PBEsol predicts that a (11-20)-oriented surface of indium mononitride (7.1 Å film) has an IP of 5.43 eV.
PBE gives InAlO3 (space group Cm) a density of 5.407 g/cc, a mean nearest-neighbour (NN) spacing of 1.909 Å, a length of lattice vector b of 3.178 Å and a length of lattice vector c of 5.969 Å.
PBEsol predicts that a bismuth dopant on a molybdenum site (Bi_Mo) (site 1 of 2) in VMo2NbO8 (space group Pmmm) (25% Bi) (remark: doubtful) has a total magnetization of the cell of 5.31 μB and a largest local magnetic moment (spin contribution) of 1.371 μB.
PBE gives TaNb2N3 (space group P-62m) an electronic density of states near the Fermi level (within about 0.4 eV) of 0.095 states/eV per atom.